At the LDA level, GaN (wurtzite), B content 8.33% of cation sites ((0001) layer biaxially strained by -3%, one Ga44B4N48 quasirandom cell, no configurational averaging) (remark: not checked against measurements; functionals disagree widely) shows a kt2 (electromechanical coupling) of 0.2 %. According to PBEsol, GaN (wurtzite), Lu content 41.7% of cation sites (cell and ions relaxed to zero stress, single Ga28Lu20N48 SQS cell) (remark: not checked against measurements) has a kt2 (electromechanical coupling) of 12.6 %. At the HSE06 level, hafnium-doped wurtzite Al0.75Sc0.25N (12.5% of the cation sites) with 4.17% compensating cation vacancies (cell and ions relaxed to zero stress, single Al28Sc12Hf6N48 SQS cell) (remark: the same calculation in r2SCAN+rVV10 missed its lab check) shows a kt2 (electromechanical coupling) of 25.4 %. At the r²SCAN level, wurtzite Al0.67Sc0.33N in which Zn replaces 8.33% of the cations and O replaces 8.33% of the anions (cell and ions relaxed to zero stress, single Al28Sc16Zn4N44O4 SQS cell) (remark: the same calculation in r2SCAN+rVV10 missed its lab check) shows a kt2 (electromechanical coupling) of 23.8 %. At the r2SCAN+rVV10 level, Al0.67Sc0.33N (wurtzite), Gd content 8.33% of cation sites (cell and ions relaxed to zero stress, single Al28Sc16Gd4N48 SQS cell) (remark: this method missed its lab check) shows a kt2 (electromechanical coupling) of 20.1 %. At the PBEsol level, GaN (wurtzite), Fe content 8.33% of cation sites (cell and ions relaxed to zero stress, single Ga44Fe4N48 SQS cell) (remark: not checked against measurements; the gap is narrow, which makes responses unsure) shows a kt2 (electromechanical coupling) of 1.4 %. According to LDA, (Zn, Zr)-codoped w-GaN with Zn on 8.33% and Zr on 8.33% of cation sites ((0001) layer biaxially strained by -2%, one Ga40Zn4Zr4N48 quasirandom cell, no configurational averaging) (remark: not checked against measurements) has a kt2 (electromechanical coupling) of 1.9 %. According to LDA, wurtzite-phase Al0.67Sc0.33N in which 2.08% of the anions are replaced by carbon and 2.08% by oxygen (cell and ions relaxed to zero stress, single Al32Sc16CN46O SQS cell) (remark: the same calculation in r2SCAN+rVV10 missed its lab check) has a kt2 (electromechanical coupling) of 25.6 %. At the PBEsol level, (Mg, Zr)-codoped w-GaN with Mg on 12.5% and Zr on 12.5% of cation sites (cell and ions relaxed to zero stress, single Ga36Mg6Zr6N48 SQS cell) (remark: not checked against measurements) shows a kt2 (electromechanical coupling) of 8.4 %. At the LDA level, (Zn, Hf)-codoped w-GaN with Zn on 16.7% and Hf on 16.7% of cation sites ((0001) layer biaxially strained by 0%, one Ga32Zn8Hf8N48 quasirandom cell, no configurational averaging) (remark: not checked against measurements) shows a kt2 (electromechanical coupling) of 8.2 %. According to r²SCAN, hexagonal wurtzite AlN ((0001)-oriented film, +2% biaxial strain) (remark: the same calculation in r2SCAN+rVV10 missed its lab check) has a kt2 (electromechanical coupling) of 11.1 %. At the PBEsol level, wurtzite AlN with Lu on 8.33% of the cation sites ((0001) film at -1% biaxial strain, one quasi-random Al44Lu4N48 cell) (remark: the same calculation in r2SCAN+rVV10 missed its lab check) shows a kt2 (electromechanical coupling) of 7.4 %. At the PBEsol level, (Mg, Ti)-codoped w-AlN with Mg on 8.33% and Ti on 8.33% of cation sites (cell and ions relaxed to zero stress, single Al40Mg4Ti4N48 SQS cell) (remark: the same calculation in r2SCAN+rVV10 missed its lab check) shows a kt2 (electromechanical coupling) of 11.1 %. According to r²SCAN, wurtzite Al0.67Sc0.33N with B on 16.7% of the cation sites ((0001) film at +3% biaxial strain, one quasi-random Al24Sc16B8N48 cell) (remark: the same calculation in r2SCAN+rVV10 missed its lab check) has a kt2 (electromechanical coupling) of 25.9 %. At the r²SCAN level, (Sr, Zr)-codoped w-GaN with Sr on 12.5% and Zr on 12.5% of cation sites (cell and ions relaxed to zero stress, single Ga36Sr6Zr6N48 SQS cell) (remark: not checked against measurements) shows a kt2 (electromechanical coupling) of 2.6 %. According to r²SCAN, GaN (wurtzite), La content 8.33% of cation sites ((0001) layer biaxially strained by -3%, one Ga44La4N48 quasirandom cell, no configurational averaging) (remark: not checked against measurements) has a kt2 (electromechanical coupling) of 0.5 %. According to LDA, GaN (wurtzite), Y content 50% of cation sites (cell and ions relaxed to zero stress, single Ga24Y24N48 SQS cell) (remark: not checked against measurements) has a kt2 (electromechanical coupling) of 21.5 %. According to r²SCAN, Al0.67Sc0.33N (wurtzite), Lu content 8.33% of cation sites (cell and ions relaxed to zero stress, single Al28Sc16Lu4N48 SQS cell) (remark: the same calculation in r2SCAN+rVV10 missed its lab check) has a kt2 (electromechanical coupling) of 21.7 %. According to HSE06, scandium-doped wurtzite AlN (16.7% of cation sites) with dopants only in alternate basal planes (no external stress, supercell composition Al40Sc8N48) (remark: the same calculation in r2SCAN+rVV10 missed its lab check) has a kt2 (electromechanical coupling) of 11.0 %. At the r²SCAN level, GaN (wurtzite), Sc content 25% of cation sites ((0001) layer biaxially strained by +2%, one Ga36Sc12N48 quasirandom cell, no configurational averaging) (remark: not checked against measurements) shows a kt2 (electromechanical coupling) of 12.4 %. At the r2SCAN+rVV10 level, wurtzite Al0.67Sc0.33N with Ca on 8.33% of the cation sites and O on 8.33% of the anion sites (stress-free, one quasi-random Al28Sc16Ca4N44O4 cell) (remark: this method missed its lab check) shows a kt2 (electromechanical coupling) of 20.1 %. At the PBEsol level, Al0.75Sc0.25N (wurtzite), B content 8.33% of cation sites ((0001) layer biaxially strained by +1%, one Al32Sc12B4N48 quasirandom cell, no configurational averaging) (remark: the same calculation in r2SCAN+rVV10 missed its lab check) shows a kt2 (electromechanical coupling) of 23.7 %. According to HSE06, wurtzite AlN with Ca on 4.17% of the cation sites and Hf on 4.17% of the cation sites (stress-free, one quasi-random Al44Ca2Hf2N48 cell) (remark: the same calculation in r2SCAN+rVV10 missed its lab check) has a kt2 (electromechanical coupling) of 9.5 %. At the r²SCAN level, wurtzite AlN with Sc on 8.33% of the cation sites ((0001) film at -3% biaxial strain, one quasi-random Al44Sc4N48 cell) (remark: the same calculation in r2SCAN+rVV10 missed its lab check) shows a kt2 (electromechanical coupling) of 3.2 %.